Calculated properties

V_O defect in the interface region of a-SiO2 on a-InGaZnO4, interface model 2, 0.4 Å into the amorphous SiO2 from interface 1; HISS (remark: one site in one model; shallow levels aren't counted; includes a wider rearrangement of the stack); equilibrium trap charge state with EF at Ev of a-InGaZnO4: 2 e; stable charge state at the CBM of amorphous InGaZnO4: 0.00 e
V_O + NH complex near the a-Al2O3/a-InGaZnO4 interface, 6.4 Å into the amorphous InGaZnO4 from interface 1; DFT (r2SCAN) (remark: one site in one model; shallow levels aren't counted; the passivant doesn't stay bonded at the defect; includes a wider rearrangement of the stack); equilibrium trap charge state with EF at Ev of a-InGaZnO4: 4 e; stable charge state at the CBM of amorphous InGaZnO4: 0.00 e